Simulation summary

When the point defect Zn_i in ilmenite-type zinc metagermanate is calculated with the study of a defect (r2SCAN, against HSE06's band edges), the defect formation energy at mid-gap under the most favorable growth conditions is 0.61 eV and the ΔEf of the interstitial (EF at mid-gap, μ of the pure element) is -0.07 eV. We ran the study of a defect (r2SCAN+rVV10, against HSE06's band edges) on the point defect Be_Al in ordered In0.25Al0.75Sb (P-43m) and found that its defect formation energy at mid-gap under the most favorable growth conditions is 0.04 eV.